r2SCAN+rVV10//rev-vdW-DF2 predicts that BC* → B* + C* on the Ru(10-15) surface (remark: not checked against measurements) has a reaction energy at infinite separation of the adsorbed species of -0.20 eV. rev-vdW-DF2 gives cyclo[CH2CH2CH2CHCH] adsorbed on Al/Ni-terminated NiAl(110) a zero-point energy change on adsorption (ΔZPE) of 0.01 eV, a Bader charge on the adsorbate (net) of -0.04 e, an adsorption-induced work function shift Δφ for a surface area of 0.94 nm² per adsorbate of -0.62 eV and a harmonic ν_max of the adsorbate of 3087 1/cm.